Computed values

| Crystal | Space group | System | Theory | Remark | Result |
|---|---|---|---|---|---|
| Co3 Rh1(0001) slab | P63/mmc, no. 194 | 6.1 Å film | DFT-r2SCAN | doubtful | net spin moment 1.75 Bohr magnetons per atom |
| Mg1 Ni2 Si2 Y1(10-10) slab | P-3m1, no. 164 | 17.4 Å film | DFT-PBEsol | - | density of states within about 0.2 eV of the Fermi energy 0.584 states/eV per atom |
| Ag1 As1 Cu1 O4 | I-4, no. 82 | Pt(Ag), 1 in 4 | DFT-r2SCAN | - | total magnetic moment per cell 3 μB; maximum spin magnetic moment on a single atom 0.563 μB |
| delafossite LaCuO2 | R-3m, no. 166 | Pt(Cu), 1 in 8 | optPBE-vdW | - | calculated widest gap in the density of states around EF 2.191 eV; calculated occupied-unoccupied gap 0.000 eV |
| Pd4Cu3Ga2 | P-3m1 | (10-10) surface, 10.9 Å film | DFT-r2SCAN | - | surface energy γ 1.63 J m-2 |
| Ti3Pd2Al2 | R-3m | neutral Ti vacancy (next to 6 Al, 6 Pd and 2 Ti), 28-atom cell | DFT-r2SCAN | - | average outward movement of the atoms coordinating the defect site -0.018 Å; greatest distance moved by any host atom 0.282 Å |
| Al3 Mo1 Sc2 | R-3m, no. 166 | Nb(Sc), 1 in 16 | DFT-HSE06 | doubtful: it includes the strain energy of another functional's geometry | substitution energy 0.67 eV |
| Au1 Cs1 H3 N1 | C2/c, no. 15 | Hg(Au), 1 in 8 | r²SCAN50 | - | calculated occupied-unoccupied gap 0.000 eV |